Calculated properties

| formula | case | theory | remark | Hf 4f7/2 core-electron binding energy (CEBE) from the adsorbate-free substrate's vacuum level on a scale anchored to one measured line [eV] |
|---|---|---|---|---|
| hydroxylated m-HfO2(001) at a bridging OH coverage of 7.6 nm⁻² | surface Hf atom (bonded to 6 O, and to N of the adsorbate; 0.9 Å below the adsorbate-free surface's top heavy atom) beside the adsorbed product of the step O-H* + O-Hf(NEtMe)3* → (O)2Hf(NEtMe)2* + HNEtMe (earlier: Hf(NEtMe)4 binds at O-H and loses NEtMe as HNEtMe), coverage 0.95 × 10¹⁴ cm⁻² | r2SCAN ΔSCF on r2SCAN+rVV10 geometries | its lab check passed, but had no case like this; its calibration, in a metal, may not carry over; the product may have lower forms; less sure for a transition metal in a compound | 21.33 |